First-principles data

Formula & Case & Functional & Remark & Vertical charge transition level (charge 0 to -1) above the valence-band maximum of 4H-SiC [eV] & E$_{relax}$ after vertical transition (0 → -1) [eV] & Vertical charge transition level (charge -1 to 0) above the valence-band maximum of 4H-SiC [eV] & E$_{relax}$ after vertical transition (-1 → 0) [eV] & ΔQ between the relaxed geometries of charge states 0 and -1 [amu^½ Å] \\
\hline
C vacancy near the nitrided SiO$_2$/4H-SiC interfaces on both polar faces & 3.8 Å into the 4H-SiC from interface 1, the Si face, (0001), of 4H-SiC against nitrided SiO2, at a site bonded to 4 Si & HSE06 hybrid DFT & one site in one model; a metastable level; this method missed its lab check; includes rebonding & 3.23 & 0.55 & 1.84 & 0.83 & 2.8 \\